First-principles data

compound & system & functional & remark & ΔE_seg of the lowest-energy segregation site vs. the most stable bulk W site (negative = favourable) [eV] \\
\hline
C at the Σ5 (310)[001] symmetric tilt grain boundary in bcc W & 1.26 solute atoms per nm² & RPBE & the same calculation in r2SCAN missed its lab check & -2.59 \\